Computed values

Within r²SCAN+rVV10, C<sub>22</sub>H<sub>24</sub>N<sub>6</sub>O<sub>12</sub>Zn<sub>2</sub> [P-1] is found to have a calculated minimum vertical gap between the valence and conduction bands of 3.85 eV.